First-principles data

crystal, space group, system, theory, remark, result
In6AsP5, No. 157, +3% shear strain between [11-20] and [1-100], PET-MAD-S 1.6 (machine-learned potential), -, total energy per atom referenced to zero strain 1.978 meV atom⁻¹; shear stress 0.853 GPa
LiGe2P3, No. 8, -, r2SCAN, -, calculated electronic band gap 0.00 eV
Al2Co2AuFeTi2, No. 115, -, PBEsol, not the ground state, volumetric mass density 8.300 g/cm³; avg. NN distance rNN 2.525 angstrom; lattice parameter a 4.022 angstrom; c lattice constant 6.435 angstrom; Au-site bond length averaged over the 8 nearest neighbours 2.659 angstrom
La3AsOS2, C2/m, -, MACE-MPA-0+D3(BJ) (machine-learned potential), -, arithmetic mean of the Voigt and Reuss shear moduli 33.21 GPa; aggregate Young's modulus Y (VRH) 85.56 GPa; Poisson's ratio (Voigt–Reuss–Hill average) 0.288; longitudinal wave velocity of the polycrystalline aggregate 4.484 km s⁻¹; transverse wave speed cT in a polycrystalline solid 2.446 km s⁻¹; elastic Debye temperature θD 279.9 K
CrPdP, P-62m, spins 120° order, LDA, -, D(E) averaged from about 0.2 eV below to about 0.2 eV above EF 0.858 states/eV per atom; largest atomic spin magnetic moment 2.643 Bohr magnetons; E − E(FM start) 135.2 meV per Cr atom
Ru6Nb4Ta3, No. 166, -, PET-OMat-S (machine-learned potential), -, volume per atom 16.4 Å³ per atom
Mg3SrSiN4, No. 8, -, HSE06, -, calculated smallest direct gap 3.109 eV
Ag2AsOF5, Imm2, -, SOGGA, -, formation energy -1.41 eV per atom